Computed values

[DFT (PBE)] ordered Sn0.75Si0.25O2 [R-3] (remark: doubtful): ε(0) = 27.6
[r2SCAN meta-GGA] marcasite-type osmium diphosphide [Pnnm], ε_[100] = -2%, uniaxial (remark: doubtful): ε(0) = 27.4
[DFT (PBE)] Al3P2As [P3m1], ε_[0001] = +1%, uniaxial: ε(0) = 10.9
[DFT-LDA] magnesium monoxide, ε_[111] = -1.6%, uniaxial: ε(0) = 9.1; vs measured: unstrained MgO (Fm-3m): static permittivity 9.8 (at 10 GHz)
[PBE+D3(BJ)] NbSe2Br2 [C2/m], +3.6% biaxial strain parallel to (001), zero out-of-plane strain (remark: doubtful): ε(0) = 8.4
[DFT (PBEsol)] rubidium silicofluoride [Fm-3m], +1% [111] uniaxial strain, lateral dimensions fixed: ε(0) = 5.6
[DFT-LDA] rubidium fluoride [Fm-3m], in the CsF lattice: ε(0) = 13.2; vs measured: unstrained RbF (NaCl type, Fm-3m): static permittivity 6.48
[DFT (PBE)] ordered Hg0.25Zn0.75S0.75Se0.25 [P3m1] (remark: doubtful): ε(0) = 12.3